DFT results

BP, doped with 10^18.2 cm⁻³ Be, grown at 1100 °C with anion share 0.45 / VASP (PBEsol with hybrid band edges) / log10 of the hole concentration in cm⁻³: 17.96 / acceptor ionization energy: 0.0792 eV / common logarithm of the compensating charge per cubic centimetre: 13.2 / supersaturation expressed as a chemical potential difference: -0.398 eV
10^19.35 cm⁻³ Na-doped SnSe from growth at 460 °C and anion share 1 / VASP (PBEsol with hybrid band edges) / log10 of the hole concentration in cm⁻³: 19.37 / common logarithm of the compensating charge per cubic centimetre: 14.12 / supersaturation expressed as a chemical potential difference: -0.195 eV
zinc-doped GaAs with a dopant concentration of 10^19.65 cm⁻³, annealed at 400 °C after growth at 900 °C, an anion share of 0.5 and a hydrogen partial pressure of 10^−1 bar / VASP (PBEsol with hybrid band edges) / log10 of the hole concentration in cm⁻³: 19.65 / common logarithm of the compensating charge per cubic centimetre: 17.1 / log₁₀(solubility/cm⁻³): 20.10 / supersaturation expressed as a chemical potential difference: -0.203 eV
WS2, doped with 10^15.3 cm⁻³ Nb, grown at 675 °C with anion share 0.6 and 10^−0.5 bar of hydrogen, annealed at 650 °C / VASP (PBEsol) (remark: hydrogen from H2 or its compound with the anion, whichever gives it the lower chemical potential) / log10 of the hole concentration in cm⁻³: 15.29 / acceptor ionization energy: 0.110 eV / supersaturation expressed as a chemical potential difference: -1.54 eV
Si, doped with 10^19.84 cm⁻³ Ga, grown at 1200 °C / VASP (PBEsol) / log10 of the hole concentration in cm⁻³: 19.84 / log₁₀(solubility/cm⁻³): 20.35 / supersaturation expressed as a chemical potential difference: -0.195 eV
In-doped Si with a doping level of 10^17.15 cm⁻³ and a growth temperature of 1050 °C / our DFT code (r2SCAN) / log10 of the hole concentration in cm⁻³: 17.02 / log₁₀(solubility/cm⁻³): 17.96 / supersaturation expressed as a chemical potential difference: -0.218 eV
Ge, doped with 10^20.11 cm⁻³ Ga, grown at 720 °C / HSE (25% exact exchange in Si, 33% in Ge) defect energies with mass action / log10 of the hole concentration in cm⁻³: 20.11
4H-SiC, doped with 10^17 cm⁻³ Al, grown at 1600 °C with anion share 1 / VASP (PBEsol) / log10 of the hole concentration in cm⁻³: 16.73 / common logarithm of the compensating charge per cubic centimetre: 12.16 / supersaturation expressed as a chemical potential difference: -1.61 eV
10^17.4 cm⁻³ Ag-doped CdTe from growth at 300 °C and anion share 0.8 / HSE (33% exact exchange) defect energies in mass action / log10 of the hole concentration in cm⁻³: 16.60 / log₁₀(solubility/cm⁻³): 18.50 / supersaturation expressed as a chemical potential difference: -0.108 eV
gallium-doped SnS with a dopant concentration of 10^17.9 cm⁻³, annealed at 275 °C after growth at 295 °C, an anion share of 1 and a hydrogen partial pressure of 10^−2.5 bar / VASP (PBEsol) (remark: hydrogen from H2 or its compound with the anion, whichever gives it the lower chemical potential) / log10 of the hole concentration in cm⁻³: 18.93 / common logarithm of the compensating charge per cubic centimetre: 16.08 / supersaturation expressed as a chemical potential difference: 0.458 eV
tantalum-doped WSe2 with a dopant concentration of 10^17.1 cm⁻³, annealed at 425 °C after growth at 600 °C, an anion share of 0.3 and a hydrogen partial pressure of 10^−3.5 bar / VASP (PBEsol with hybrid band edges) / log10 of the hole concentration in cm⁻³: 16.66 / supersaturation expressed as a chemical potential difference: -1.11 eV
S-doped (10^16.5 cm⁻³) CuI alloyed with 20% CuBr and grown at 350 °C with an anion share of 0.66 / VASP (PBEsol with hybrid band edges) / log10 of the hole concentration in cm⁻³: 18.70 / common logarithm of the compensating charge per cubic centimetre: 18.53 / log₁₀(solubility/cm⁻³): 18.60 / supersaturation expressed as a chemical potential difference: -0.158 eV
lithium-doped ZnTe with a dopant concentration of 10^20.7 cm⁻³, annealed at 500 °C after growth at 1000 °C, an anion share of 1 and a hydrogen partial pressure of 10^−1 bar / VASP (PBEsol) / log10 of the hole concentration in cm⁻³: 20.37 / acceptor ionization energy: 0.0447 eV / common logarithm of the compensating charge per cubic centimetre: 19.46 / supersaturation expressed as a chemical potential difference: -0.0773 eV
4H-SiC, doped with 10^19.95 cm⁻³ Al, grown at 1600 °C with anion share 1 and 10^−1 bar of hydrogen / VASP (PBEsol) (remark: hydrogen from H2 or its compound with the anion, whichever gives it the lower chemical potential) / log10 of the hole concentration in cm⁻³: 19.32 / common logarithm of the compensating charge per cubic centimetre: 15.25 / supersaturation expressed as a chemical potential difference: -0.144 eV
10^19.2 cm⁻³ Be-doped BAs from growth at 900 °C and anion share 0.5 / VASP (PBEsol with hybrid band edges) / log10 of the hole concentration in cm⁻³: 19.20 / acceptor ionization energy: 0.0474 eV / supersaturation expressed as a chemical potential difference: -0.0101 eV
Ta-doped (10^18 cm⁻³) WSe2 alloyed with 30% WS2 and grown at 600 °C with an anion share of 0.7 / VASP (PBEsol with hybrid band edges) / log10 of the hole concentration in cm⁻³: 17.15 / supersaturation expressed as a chemical potential difference: -0.794 eV
4H-SiC crystal grown at 1550 °C (anion share 0.8) with Ga incorporated at 10^17 cm⁻³ / VASP (PBEsol with hybrid band edges) / log10 of the hole concentration in cm⁻³: 14.43 / log₁₀(solubility/cm⁻³): 18.06 / supersaturation expressed as a chemical potential difference: -0.608 eV
As- and Cl-doped CdTe (N_As = 10^17.5 cm⁻³, N_Cl = 10^17 cm⁻³, T_growth = 1000 °C, anion share = 0.3) / VASP (PBEsol with hybrid band edges) / log10 of the hole concentration in cm⁻³: 17.14 / acceptor ionization energy: 0.0729 eV / log₁₀(solubility/cm⁻³): 19.14 / supersaturation expressed as a chemical potential difference: -0.582 eV
10^16.5 cm⁻³ Li-doped CuI from growth at 350 °C and anion share 0.4 / VASP (PBEsol with hybrid band edges) / log10 of the hole concentration in cm⁻³: 18.59 / common logarithm of the compensating charge per cubic centimetre: 18.43 / log₁₀(solubility/cm⁻³): 21.43 / supersaturation expressed as a chemical potential difference: -0.610 eV
germanium-doped GaSb with a dopant concentration of 10^19.7 cm⁻³, annealed at 375 °C after growth at 550 °C, an anion share of 0.22 and a hydrogen partial pressure of 10^−2.5 bar / HSE (33% exact exchange) defect energies in mass action / log10 of the hole concentration in cm⁻³: 19.70 / common logarithm of the compensating charge per cubic centimetre: 17.44 / log₁₀(solubility/cm⁻³): 19.93 / supersaturation expressed as a chemical potential difference: -0.0908 eV
SnSe with 35% SnS, doped with 10^19.86 cm⁻³ Na, grown at 510 °C with anion share 1 / VASP (PBEsol with hybrid band edges) / log10 of the hole concentration in cm⁻³: 19.86 / common logarithm of the compensating charge per cubic centimetre: 15.15 / log₁₀(solubility/cm⁻³): 20.14 / supersaturation expressed as a chemical potential difference: -0.107 eV
diamond (C), doped with 10^20.15 cm⁻³ B, grown at 1700 °C / our DFT code (r2SCAN) / log10 of the hole concentration in cm⁻³: 20.15 / log₁₀(solubility/cm⁻³): 20.28 / supersaturation expressed as a chemical potential difference: -0.108 eV
calcium-doped Cu2O with a dopant concentration of 10^15 cm⁻³, annealed at 700 °C after growth at 840 °C, an anion share of 1 and a hydrogen partial pressure of 10^0 bar / VASP (PBEsol) (remark: hydrogen from H2 or its compound with the anion, whichever gives it the lower chemical potential) / log10 of the hole concentration in cm⁻³: 20.58
4H-SiC co-doped with Al (10^17.55 cm⁻³) and Sn (10^16.2 cm⁻³) and grown at 2200 °C with an anion share of 0.8 / VASP (PBEsol with hybrid band edges) / log10 of the hole concentration in cm⁻³: 15.50 / common logarithm of the compensating charge per cubic centimetre: 15.25 / supersaturation expressed as a chemical potential difference: -0.663 eV
10^20.22 cm⁻³ Zn-doped GaSb from growth at 400 °C and anion share 0.67 / VASP (PBEsol with hybrid band edges) / log10 of the hole concentration in cm⁻³: 20.22 / acceptor ionization energy: 0.0107 eV / common logarithm of the compensating charge per cubic centimetre: 16 / supersaturation expressed as a chemical potential difference: 0.0835 eV
CuGaSe2 with Na impurities at 10^18.5 cm⁻³, obtained under growth conditions of T = 600 °C, anion share 1 and Cu share 0.3 / VASP (PBEsol with hybrid band edges) / log10 of the hole concentration in cm⁻³: 17.25 / common logarithm of the compensating charge per cubic centimetre: 20.68 / supersaturation expressed as a chemical potential difference: -0.167 eV
GaAs, doped with 10^19.6 cm⁻³ Be, grown at 900 °C with anion share 0.53 / HSE (33% exact exchange) defect energies in mass action / log10 of the hole concentration in cm⁻³: 19.60 / log₁₀(solubility/cm⁻³): 20.21 / supersaturation expressed as a chemical potential difference: -0.293 eV
MoS2, doped with 10^19 cm⁻³ Nb, grown at 1100 °C with anion share 0.1 / VASP (PBEsol) / log10 of the hole concentration in cm⁻³: 18.46 / log₁₀(solubility/cm⁻³): 20.51 / supersaturation expressed as a chemical potential difference: -0.783 eV
CuInSe2, doped with 10^18.6 cm⁻³ Li, grown at 950 °C with anion share 0.8 and copper share 0.5 / VASP (PBEsol) / log10 of the hole concentration in cm⁻³: 20.85 / common logarithm of the compensating charge per cubic centimetre: 20.24 / supersaturation expressed as a chemical potential difference: -0.818 eV
beryllium-doped BP with a dopant concentration of 10^18 cm⁻³, annealed at 575 °C after growth at 1100 °C, an anion share of 0.35 and a hydrogen partial pressure of 10^−3 bar / our DFT code (r2SCAN) / log10 of the hole concentration in cm⁻³: 17.82 / acceptor ionization energy: 0.0727 eV / supersaturation expressed as a chemical potential difference: -0.548 eV
lithium-doped SnO with a dopant concentration of 10^20.1 cm⁻³, annealed at 275 °C after growth at 400 °C, an anion share of 1 and a hydrogen partial pressure of 10^−2.5 bar / VASP (PBEsol with hybrid band edges) (remark: hydrogen from H2 or its compound with the anion, whichever gives it the lower chemical potential) / log10 of the hole concentration in cm⁻³: 20.10 / common logarithm of the compensating charge per cubic centimetre: 13.88 / log₁₀(solubility/cm⁻³): 18.50 / supersaturation expressed as a chemical potential difference: 0.415 eV
Li-doped (10^16.5 cm⁻³) CuBr alloyed with 10% CuI and grown at 190 °C with an anion share of 1 / VASP (PBEsol with hybrid band edges) / log10 of the hole concentration in cm⁻³: 16.34 / acceptor ionization energy: 0.229 eV / common logarithm of the compensating charge per cubic centimetre: 18.59 / supersaturation expressed as a chemical potential difference: -0.494 eV